r²SCAN gives Be2BrF3 (space group Ima2, No. 46) a magnetic moment of 0.00 Bohr magnetons per atom. r²SCAN+rVV10 gives La3SiCl3 (space group Pm-3m, No. 221) a magnetic moment of 0.00 Bohr magnetons per atom.